Simulation summary

Nb_3 on 2D hexagonal BN (monolayer), lowest form found, unreacted with the surface by PBEsol (remark: the same calculation in r2SCAN+rVV10 missed its lab check) → binding energy per atom relative to isolated adatoms (positive = bound) 3.38 eV, binding energy of one atom to the rest of the adsorbed cluster, relative to an isolated adatom (positive if bound) 5.61 eV, ΔE per atom relative to bulk metal 3.20 eV
gaseous AlFCl2, name: dichlorofluoroaluminium by binary-encounter-Bethe (BEB) theory on Hartree-Fock orbitals with an ωB97M-V threshold (remark: not checked against measurements) → 15 eV total electron ionisation (EI) cross-section 0.619 Å², 20 eV total electron ionisation (EI) cross-section 2.68 Å², 30 eV total electron ionisation (EI) cross-section 5.71 Å², 50 eV total electron ionisation (EI) cross-section 8.31 Å², 70 eV total electron ionisation (EI) cross-section 8.92 Å², 100 eV total electron ionisation (EI) cross-section 8.76 Å²